First-principles data

With r²SCAN, we obtain for the point defect H_i in oP10-CrB4 a binding energy (BE) of one additional H atom of -1.73 eV, a partial atomic volume of a single added H atom of 2.5 Å^3 and a change in total cell magnetisation on addition of one hydrogen atom of 0.00 μ_B.